First-principles data

transition-state theory on r2SCAN+rVV10 run on hydroxylated monoclinic HfO2(-111), with 2.3 terminal OH and 2.3 bridging OH per nm², MoO2Cl2 adsorbed on a full inhibitor layer of butanethiol (bound by BuSH + OH* → C4H9S* + H2O; 3.8 per nm²), 1.31 nm² cell (remark: not checked against measurements; with estimated vibrations) finished: Arrhenius parameter E_a of molecular desorption at 400 °C = 1.07 eV, log10 of the desorption prefactor of the molecularly adsorbed species in s⁻¹ at 400 °C = 17.1, decadic logarithm of the molecular desorption rate constant in s⁻¹ at 250 °C = 6.8, decadic logarithm of the molecular desorption rate constant in s⁻¹ at 400 °C = 9.1, decadic logarithm of the molecular desorption rate constant in s⁻¹ at 550 °C = 10.5
transition-state theory on optB88-vdW//r2SCAN+rVV10 run on Ru(10-10) (clean surface), HfCl4 adsorbed on a full inhibitor layer of aniline (bound by aniline → C6H6N* + ½ H2; 3.3 per nm²), less one molecule per cell,, simulation cell cross-section 0.92 nm² (remark: not checked against measurements; its electronic state is in doubt; r2SCAN+rVV10's magnetism here may be an artefact; with estimated vibrations) finished: Arrhenius parameter E_a of molecular desorption at 250 °C = 1.54 eV, decadic logarithm of the molecular desorption rate constant in s⁻¹ at 150 °C = -0.5, decadic logarithm of the molecular desorption rate constant in s⁻¹ at 250 °C = 3.0, decadic logarithm of the molecular desorption rate constant in s⁻¹ at 350 °C = 5.4